Crystal & Case & Theory & Remark & Log10 of the forward rate constant in s⁻¹ (200 °C) & Log10 of the forward rate constant in s⁻¹ (300 °C) & Log10 of the forward rate constant in s⁻¹ (400 °C) \\
\hline
reaction Mo(CH2CHCH2)Cp(CO)2* → Mo(CH2CHCH2)(CO)2* + (Cp)* on Mo(110) precovered with 11.4 H per nm² & 1.75 nm² surface supercell & harmonic transition-state theory on rev-vdW-DF2 & this method missed its lab check on clean surfaces' barriers; an adsorbed state may be short-lived; a lower path may have been missed; only an estimate, as no saddle converged; may be too fast, as any rise to the separated fragments isn't counted; DFT didn't follow the whole path & -22.9 & -16.4 & -11.9 \\